Ta at the grain boundary of a Σ13 (510)[001] symmetric tilt bicrystal of bcc Mo, sitting substitutionally on Mo positions, solute excess counted as 1.32 solute atoms per nm² by PBEsol + Landauer transport (remark: the same calculation in r2SCAN missed its lab check on pure metals' clean boundaries; may not be converged) → specific resistance added to the clean boundary's 0.002 fΩ m², specific resistance 0.562 fΩ m², mean electron reflection probability 41.7 %, Landauer conductance per area 0.7416 ×10¹⁵ S/m²
H-doped (10-13)[1-210] symmetric tilt grain boundary in hcp Ru, at interstitial sites, 4.5 atoms nm⁻² of solute by LAK + Landauer transport (remark: the same calculation in r2SCAN missed its lab check on pure metals' clean boundaries; may not be converged) → specific resistance added to the clean boundary's 0.027 fΩ m², specific resistance 0.345 fΩ m², mean electron reflection probability 37.8 %, Landauer conductance per area 1.096 ×10¹⁵ S/m²
S-decorated Σ11 (113)[1-10] STGB of FCC Cu, sitting substitutionally on Cu positions, solute excess counted as 3.14 solute atoms per nm² by PBEsol + Landauer transport (remark: the same calculation in r2SCAN missed its lab check on pure metals' clean boundaries; may not be converged) → specific resistance added to the clean boundary's 0.392 fΩ m², specific resistance 0.457 fΩ m², mean electron reflection probability 34.1 %, Landauer conductance per area 0.7473 ×10¹⁵ S/m²
S occupying the Al sublattice at the Σ9 (221)[1-10] symmetric tilt boundary of CsCl-structured RuAl, GB solute coverage = 1.25 atoms nm⁻² by LAK + Landauer transport (remark: the same calculation in r2SCAN missed its lab check on pure metals' clean boundaries; may not be converged) → specific resistance added to the clean boundary's 0.042 fΩ m², specific resistance 0.943 fΩ m², mean electron reflection probability 56.5 %, Landauer conductance per area 0.5990 ×10¹⁵ S/m²
interstitial nitrogen in the Σ9 (221)[1-10] symmetrical tilt boundary of CsCl-structured NiAl, GB solute coverage = 4.06 atoms nm⁻² by r2SCAN + Landauer transport (remark: this method missed its lab check on pure metals' clean boundaries; a lower structure may exist; may not be converged) → specific resistance added to the clean boundary's 0.54 fΩ m², specific resistance 1.66 fΩ m², mean electron reflection probability 63.7 %, Landauer conductance per area 0.3845 ×10¹⁵ S/m²
H solute at the Ir Σ5(210)[001] STGB (fcc), at interstitial sites, 1.21 atoms nm⁻² of solute by LAK + Landauer transport (remark: the same calculation in r2SCAN missed its lab check on pure metals' clean boundaries; may not be converged) → specific resistance added to the clean boundary's -0.010 fΩ m², specific resistance 0.477 fΩ m², mean electron reflection probability 49.1 %, Landauer conductance per area 1.029 ×10¹⁵ S/m²